First-principles data

crystal  symmetry  functional  result
NiSiO3  R3c  PET-OMat-S (machine-learned potential)  average volume per atom 8.7 Å³/atom
MoVNb2  No. 225  MACE-MPA-0 (machine-learned potential)  VRH shear modulus G 30.61 GPa; modulus of elasticity (Hill average) 87.17 GPa; elastic stiffness c11 330.4 GPa; elastic stiffness c12 120.8 GPa; elastic stiffness c44 8.87 GPa; VRH Poisson's ratio 0.424